Computed values

formula & symmetry & system & functional & remark & D(E) averaged from about 0.2 eV below to about 0.2 eV above E$_F$ [states/eV per atom] & avg. Fermi velocity v$_F$ [10⁵ m/s] & degree of spin polarisation around E$_F$ [%] & energy difference ΔE with respect to the unstrained lattice [meV per atom] & average in-plane normal stress (+ tensile, − compressive) [GPa] \\
\hline
VPd3 & Pm-3m & -0.5% biaxial strain in the (001) plane & DFT-r2SCAN & doubtful: the run may have ended in a false, metastable or unconverged electronic or spin state & 1.111 & 2.314 & 78.92 & -0.415 & -1.325 \\